Computed values

clean Ir(111), surface Ir atom (bonded to 9 Ir, and to Cl of the adsorbate; level with the adsorbate-free surface's top heavy atom; one of 5 alike) beside reacted WCl6 (split into Cl5W (on Ir) and Cl (on Ir)), at a coverage of 0.98/nm² by r²SCAN on r²SCAN+rVV10 geometries (remark: other products may be lower) → Bader charge of Ir (ground state) 0.05 e, Bader charge of Ir (with the core hole, counting its charge) -0.10 e, range of the initial-state Ir 4f7/2 shifts over the like atoms (highest less lowest) 0.14 eV